Calculated properties

Q: What does r2SCAN+SOC give for Zr₂Al₃ [Fdd2]?
A: The density of electronic states g(E) within roughly 0.4 eV on either side of the Fermi level is 0.529 states/eV per atom.

Task: estimate the DFT-r2SCAN result for AgAl3 [Pmmn].
Answer: lattice constant a 2.900 Å, b-axis lattice constant 3.988 Å, cell parameter along the c axis 11.17 Å, density 4.855 g/cm³, nearest-neighbor distance averaged over all atoms 2.762 Å and smallest interatomic separation 2.744 Å

Q: What does DFT-HSE06 give for Te(Cl) (4-fold site) in KCl₃ [P1̄] (1 of 24 replaced)?
A: The computed occupied-unoccupied gap is 1.556 eV, the total spin moment per cell is 1 μB and the largest atomic spin magnetic moment is 0.593 μB.

Q: What does DFT-r2SCAN give for the PdSbF₆ (001) surface [Fm3̄m] (8.3 Å thick)?
A: The E_surf is 0.11 J/m2.

Task: estimate the mBEEF result for neutral V(Si) (site 2 of 7) in SnGe₄Si₇ [P3m1] (36-atom supercell) (remark: doubtful: the moment doesn't fit the electron count, so bands are partly filled on this k-mesh).
Answer: total spin moment per cell 0.645 μB and largest atomic spin magnetic moment 0.163 μB

Q: What does HISS give for Y(Lu) in LiLuNiSn [F4̄3m] (1 of 8 replaced)?
A: The computed largest eigenvalue gap in the neighborhood of the Fermi level is 0.485 eV and the computed occupied-unoccupied gap is 0.485 eV.

Task: estimate the DFT-HSE06 result for VIn₃O₆ [R3] (remark: doubtful: it includes the strain energy of another functional's geometry).
Answer: formation energy -1.92 eV/atom

Task: estimate the DFT-r2SCAN result for I(Br) in Fr₂ScTlBr₆ [Fm3̄m] (1 of 24 replaced).
Answer: energy of substitution 0.66 eV

Task: estimate the r2SCAN+D3(BJ)-ATM result for S(As) (next to 4 Al) in GaAl₂AsSb₂ [P3m1] (1 of 8 replaced) (remark: doubtful).
Answer: total spin moment per cell 0.387 μB and largest atomic spin magnetic moment 0.022 μB

Q: What does DFT-HSE06 give for neutral V(In) (site 4 of 4) in In₄NAs₃ [P2₁] (32-atom supercell)?
A: The computed occupied-unoccupied gap is 0.000 eV.

Task: estimate the DFT-PBEsol result for K₂PtIBr₃ [Amm2] (remark: doubtful).
Answer: average electronic part of the relative permittivity 3.335 and direction-averaged n(0) 1.826

Task: estimate the HSE12 result for a (0001) thin film of Pt₂Cu (ca. 13 Å thick).
Answer: E_vac − E_F 5.79 eV

Task: estimate the DFT-r2SCAN result for the Ta₂W₃Si₁₀ (001) surface [C2/m] (10.2 Å thick).
Answer: E_vac − E_F 4.10 eV

Q: What does DFT-PBEsol give for the MgSc₂Pd₃ (101̄0) surface [P3̄m1] (7.9 Å thick)?
A: The E_vac − E_F is 3.65 eV.

Q: What does DFT-PBEsol give for neutral P(Ru) in RuFeP₂ [Pmc2₁] (32-atom supercell)?
A: The density of electronic states g(E) within roughly 0.4 eV on either side of the Fermi level is 0.495 states/eV per atom, the spin polarisation in the vicinity of the Fermi level is -6.99 %, the total spin moment per cell is 1.105 μB and the largest atomic spin magnetic moment is 0.401 μB.

Task: estimate the AM05 result for Pt(Ni) in Ca₂Rh₃Ni [R3̄m] (1 of 4 replaced).
Answer: density of electronic states g(E) within roughly 0.4 eV on either side of the Fermi level 0.943 states/eV per atom

Q: What does DFT-r2SCAN give for a neutral Te vacancy (site 2 of 2) in Y6Si2PTe3 [C2/m] (36-atom cell, from the pure elements)?
A: The formation enthalpy is 4.20 eV.

Task: estimate the DFT-r2SCAN result for the RuAgCu₂ (112̄0) surface [P3m1] (8.0 Å thick) (remark: doubtful).
Answer: E_surf 1.55 J/m2

Q: What does DFT-PBEsol give for Si(Ge) (site 2 of 3) in Ti₃Ta₃Ge₄ [C2] (1 of 12 replaced)?
A: The energy of substitution is -0.48 eV.

Q: What does MGGAC give for the Mn₂GeSe₄ (101) surface [I4̄2m] (5.1 Å thick) (remark: not the ground state)?
A: The ionization potential is 6.02 eV.

Q: What does PBE0 give for Cs₃AgAuI [C2/c] (remark: doubtful: it includes the strain energy of another functional's geometry)?
A: The ΔH_mix relative to Cs₃Au₂I (C2/c) and Cs₃Ag₂I (C2/c) is 1.121 meV/atom.

Task: estimate the DFT-PBEsol result for the (001) surface of SnS [P4/nmm] (5.7 Å film).
Answer: nearest-neighbor distance averaged over all atoms 2.553 Å, height difference between the highest and lowest nuclei in the film 2.821 Å and smallest interatomic separation 2.553 Å

Task: estimate the PET-MAD-S 1.6 (machine-learned potential) result for BaSrMgAs₂ [Cmc2₁] (remark: without LO-TO splitting).
Answer: highest phonon wavenumber at q = 0 (without LO–TO splitting) 273 cm⁻¹

Q: What does DFT-r2SCAN give for Sn(P) (4-fold site) in β-WP₂ (1 of 24 replaced)?
A: The energy of substitution is 2.19 eV.

Q: What does r2SCAN+SOC give for neutral V(Cu) (5-fold site) in La₂Cu₂P₃ [P1̄] (28-atom supercell)?
A: The density of electronic states g(E) within roughly 0.4 eV on either side of the Fermi level is 0.365 states/eV per atom.

Task: estimate the GW (G₀W₀@r2SCAN) result for Au substituting for Zn in Ag2ZnCl4 [I-4] (1 in 5).
Answer: computed largest eigenvalue gap in the neighborhood of the Fermi level 2.258 eV and computed occupied-unoccupied gap 1.392 eV

Q: What does SCAN+rVV10 give for NbMo₂CrN₂ [P4mm] (remark: doubtful)?
A: The density of electronic states g(E) within roughly 0.4 eV on either side of the Fermi level is 0.353 states/eV per atom, the spin polarisation in the vicinity of the Fermi level is 5.78 % and the largest atomic spin magnetic moment is 2.254 μB.

Q: What does DFT-r2SCAN give for TiVC [I4̄m2]?
A: The lattice constant a is 4.126 Å, the cell parameter along the c axis is 8.613 Å, the density is 5.020 g/cm³, the nearest-neighbor distance averaged over all atoms is 2.022 Å and the smallest interatomic separation is 1.989 Å.

Q: What does optB88-vdW give for Al substituting for Nb in NbIr [P4/mmm] (12.5% Al)?
A: The density of electronic states g(E) within roughly 0.4 eV on either side of the Fermi level is 0.562 states/eV per atom.

Q: What does PBEsol+DMFT give for C(N) (6-fold site) in Mg₃MnN₃ [Cmcm] (1 of 12 replaced)?
A: The largest paramagnetic-state d-shell local moment at long times is 2.161 μB and the largest instantaneous d-shell magnetic moment is 2.581 μB.

Q: What does r2SCAN+SOC give for the Zr₂TiAl₃ (101̄0) surface [P6₃/mmc] (4.7 Å thick)?
A: The E_vac − E_F is 3.86 eV.

Task: estimate the DFT-r2SCAN result for the Na₃Bi (0001) surface [P3̄c1] (14.4 Å thick).
Answer: ionization potential 2.87 eV